Computed values

niobium pentoxide (Nb$_{2}$O$_{5}$) (No. 62) was studied in r2SCAN, where its E$_{f}$ equals -2.85 eV/atom. As measured, Nb2O5 (phase not stated) has a formation enthalpy of -1940 kJ/mol (298 K).
Within r2SCAN, CsBaHO (No. 216) is found to have a mass per unit volume of 4.61 g/cc, an E$_{hull}$ (compound itself excluded from the hull) of 70 meV/atom and a cohesion energy of 3.41 eV/atom.
Within r2SCAN+U, CdCrO4 (Pmn21) is found to have a theoretical lowest direct bandgap of 2.65 eV.
Ag$_{8}$BeAl$_{7}$O$_{16}$ (No. 166) was studied in r2SCAN, where its B$_{0}$ equals 174 GPa.
Within r2SCAN, ordered In$_{0.8}$Al$_{0.2}$N (No. 4) is found to have a B$_{0}$ of 153 GPa.
B$_{4}$As$_{3}$P (No. 121) was studied in HSE06, where its cell volume per atom equals 13.0 Å³/atom.
A (0001)-oriented surface of Mg$_{3}$Ti$_{4}$GeO$_{12}$ (No. 148) was studied in r2SCAN, where its E$_{vac}$ − E$_{VBM}$ equals 6.60 eV.
zinc oxide (ZnO) (No. 59) was studied in r2SCAN, where its mass per unit volume equals 6.10 g/cc, its E$_{hull}$ (compound itself excluded from the hull) equals 89 meV/atom and its cohesion energy equals 3.70 eV/atom. Measurements on ZnO (P63mc) find a cohesive energy of 728.18 kJ/mol (standard enthalpy of atomisation at 298 K). Measurements on ZnO (zincite, P63mc) find a density of 5.7 g/cm³.
Within derived from HSE06, and from the study of doping limits (r2SCAN+rVV10, against HSE06's band edges), Li2ZnSiTe2Se2 (Pc) is found to have an energy difference between the n-type and p-type doping limits of 0.62 eV.
MgAlSi$_{10}$BO$_{24}$ (No. 1) was studied in r2SCAN, where its E$_{f}$ equals -2.91 eV/atom.
The (011) surface of Ba3HfO5 (Amm2) was studied in r2SCAN, where its surface energy σ equals 0.91 J/m².
calcite-type gallium borate (No. 167) was studied in a search for surface states (r2SCAN), where its theoretical energy range of the band gap covered by surface states equals 1.01 eV, its theoretical in-gap extent of occupied surface states above the bulk VBM equals 0.73 eV and its theoretical in-gap extent of unoccupied surface states below the bulk CBM equals 0.28 eV.